First-principles data

LAK predicts that BaSnPbO$_3$ [Cc] (remark: doubtful: it includes the strain energy of another functional's geometry) has a BaSn$_2$O$_3$–BaPb$_2$O$_3$ mixing energy (C2/c endmembers as reference) of -14.94 meV per atom.

BEEF-vdW gives Ba2SnPb3O6 [P1] a BaSn$_2$O$_3$–BaPb$_2$O$_3$ mixing energy (C2/c endmembers as reference) of -6.282 meV per atom.